Simulation summary

| Crystal | Symmetry | Functional | r2SCAN rms vibrational amplitude of Te per Cartesian direction at 298 K [angstrom] |
|---|---|---|---|
| Pd$_{8}$GeTe$_{2}$ | R3c, #161 | r2SCAN, harmonic | 0.0948 |